1. ordered Mg0.5Cd0.5S (R3m): PET-OMat-S (machine-learned potential) min. optical phonon freq. at Γ (imag. as negative) 60.71 cm⁻¹
2. Sr3V2O8 (R-3m), +1.2% uniaxial strain along [0001]: r2SCAN ΔE vs. the undeformed cell 1.009 meV atom⁻¹, uniaxial stress (+ tensile, − compressive) 1.901 GPa